Calculated properties

HSE06 run on sinoite (Si2N2O), N_O, charge 0, spin 1/2, about Cs symmetry, nucleus: Si with 1 O at 1.62 Å and 3 N at 1.72 to 1.73 Å, 3.87 Å from the atom with the most spin, mean of 2 alike finished: N↑ − N↓ in the atom's Voronoi cell = 0.000 electrons
HSE06 run on 4H-SiC (#186), Vac_Si-N_C associate, 4H polytype, charge -2, spin 1/2, on the hexagonal site of C and the quasi-cubic site of Si, about C1 symmetry, nucleus: Si with 4 C at 1.83 to 1.90 Å, 1.83 Å from the atom with the most spin, the higher in isotropic coupling's size of 2 such finished: N↑ − N↓ in the atom's Voronoi cell = 0.004 electrons, site-projected net spin of s character (PAW sphere) = -0.004 electrons, PAW-sphere p spin population of the atom = -0.009 electrons, integrated d spin density inside the atomic PAW sphere = 0.010 electrons
PBEsol on HSE06 geometries run on cubic InP (#216), Vac_In, charge 0, spin 1/2, about Cs symmetry, nucleus: P with 4 In at 2.54 to 2.60 Å, 2.6 Å from the atom with the most spin, mean of 2 alike (remark: a lower, rearranged state exists; the state is in doubt) finished: N↑ − N↓ in the atom's Voronoi cell = 0.057 electrons
DD-PBE0 on HSE06 geometries run on diamond cubic Si (#227), F_i-C_Si associate, charge 0, spin 1/2, about Cs symmetry, nucleus: Si with 4 Si at 2.35 to 2.39 Å, 5.14 Å from the atom with the most spin (remark: this charge is never the stable one; probably depends on the cell's size) finished: N↑ − N↓ in the atom's Voronoi cell = 0.020 electrons
r2SCAN on HSE06 geometries run on quartz (SiO2) (#154), Ag_i, charge 0, spin 1/2, about C2 symmetry, nucleus: Si with 4 O at 1.63 to 1.71 Å and 1 Ag at 2.46 Å, 2.46 Å from the atom with the most spin (remark: this charge is never the stable one) finished: N↑ − N↓ in the atom's Voronoi cell = 0.169 electrons
PBEsol on HSE06 geometries run on monoclinic HfO2 (P21/c), Mo on Hf's site, charge -3, spin 1/2, about C1 symmetry, nucleus: Mo with 5 O at 2.04 to 2.27 Å and 1 Hf at 2.74 Å, part of the defect and with the most spin (remark: this charge is never the stable one) finished: N↑ − N↓ in the atom's Voronoi cell = 0.864 electrons
HSE06 run on ZrHfO4 (#7), Cu_Hf, polar orthorhombic phase, Hf and Zr in alternate (001) planes, charge -2, spin 1/2, about C1 symmetry, nucleus: Hf with 7 O at 2.04 to 2.30 Å, 3.65 Å from the atom with the most spin finished: N↑ − N↓ in the atom's Voronoi cell = 0.001 electrons, integrated d spin density inside the atomic PAW sphere = 0.001 electrons
PBEsol on HSE06 geometries run on β-Si3N4, O_N-B_Si associate, charge -1, spin 1/2, on the N site with 3 Si at a mean 1.74 Å, about C1 symmetry, nucleus: Si with 4 N at 1.71 to 1.80 Å and 1 B at 2.27 Å, 2.27 Å from the atom with the most spin (remark: this charge is never the stable one) finished: N↑ − N↓ in the atom's Voronoi cell = 0.106 electrons
r2SCAN on HSE06 geometries run on rutile SnO2 (#136), Ga_Sn, charge +1, spin 1, about C2v symmetry, nucleus: Sn with 6 O at 2.05 to 2.09 Å, 3.57 Å from the atom with the most spin, mean of 4 alike finished: N↑ − N↓ in the atom's Voronoi cell = -0.001 electrons
DD-PBE0 on HSE06 geometries run on hexagonal La2O3 (#164), N_O, charge 0, spin 1/2, on the O site with 6 La at a mean 2.73 Å, about D3d symmetry, nucleus: La with 7 O at 2.36 to 2.74 Å, 4.78 Å from the atom with the most spin, mean of 6 alike finished: N↑ − N↓ in the atom's Voronoi cell = 0.000 electrons
DD-PBE0 on HSE06 geometries run on HfSiO4 (I41/amd), vacancy of Hf, charge -3, spin 1/2, about Cs symmetry, nucleus: Hf with 8 O at 2.11 to 2.26 Å, 4.56 Å from the atom with the most spin (remark: this charge is never the stable one) finished: N↑ − N↓ in the atom's Voronoi cell = -0.001 electrons
r2SCAN on HSE06 geometries run on C (Fd-3m), F on C's site, charge 0, spin 3/2, about C3v symmetry, nucleus: C with 4 C at 1.47 to 1.55 Å, 1.47 Å from the atom with the most spin, mean of 3 alike (remark: a state with opposed spins is lower; not HSE06's ground state) finished: N↑ − N↓ in the atom's Voronoi cell = -0.007 electrons
DD-PBE0 on HSE06 geometries run on sapphire (Al2O3), In_Al, charge +1, spin 1/2, about C1 symmetry, nucleus: Al with 6 O at 1.85 to 1.97 Å, 3.33 Å from the atom with the most spin finished: N↑ − N↓ in the atom's Voronoi cell = -0.002 electrons